Computed values

baddeleyite (ZrO2), La–Nb complex (La_Zr–Nb_Zr), charge -1, spin 1/2, about C1 symmetry, nucleus: Nb with 7 O at 1.98 to 2.29 Å, part of the defect and with the most spin
functional: r2SCAN on HSE06 geometries
remark: transition-metal guests' couplings missed their lab check; the orbital term is left out, and may be large; in a test radical the isotropic part was over 25% off the all-electron value
anisotropic hyperfine constant b of ⁹³Nb (A∥ = a + 2b): -85.3 MHz

cubic diamond (C), substitutional Nb, charge -1, spin 1, about Td symmetry, nucleus: Nb with 12 C at 1.90 to 2.59 Å, part of the defect and with the most spin
functional: PBEsol on HSE06 geometries
remark: transition-metal guests' couplings missed their lab check; the orbital term is left out, and may be large
anisotropic hyperfine constant b of ⁹³Nb (A∥ = a + 2b): 0.00 MHz

monoclinic HfO2 in P21/c, Ba on Hf's site next to Nb on Hf's site, charge -2, spin 1/2, about C1 symmetry, nucleus: Nb with 7 O at 1.92 to 2.38 Å, part of the defect and with the most spin
functional: r2SCAN on HSE06 geometries
remark: transition-metal guests' couplings missed their lab check; the orbital term is left out, and may be large; in a test radical the isotropic part was over 25% off the all-electron value
anisotropic hyperfine constant b of ⁹³Nb (A∥ = a + 2b): -89.4 MHz

alpha-Al2O3 in R-3c, Nb on Al's site, charge +1, spin 1/2, about C1 symmetry, nucleus: Nb with 6 O at 1.90 to 2.09 Å, part of the defect and with the most spin
functional: r2SCAN on HSE06 geometries
remark: transition-metal guests' couplings missed their lab check; the orbital term is left out, and may be large; in a test radical the isotropic part was over 25% off the all-electron value
anisotropic hyperfine constant b of ⁹³Nb (A∥ = a + 2b): -103 MHz